Simulation summary

Si(100)-(2×1) slab, one OH plus one H per dimer, every OH on the same row side, etch step (*Si)2(*SiH)Si(OH) + HF(g) + HF(g) → (*Si)2(*SiH)SiF + HF(g) + H2O(g) (HF replacing OH, with a second HF as the proton's relay), simulation cell with a 1.18 nm² cross-section parallel to the surface
functional: r2SCAN+rVV10
remark: this method missed its lab check on barriers; a barrierless path may exist; a higher saddle may lie on the way; the saddle covers only a later part of the step
activation barrier (from the adsorbed state): 0.46 eV
transition-state energy (relative to the separated reactants): -0.73 eV
overall barrier (largest rise from any state to a later one, desorption included): 0.90 eV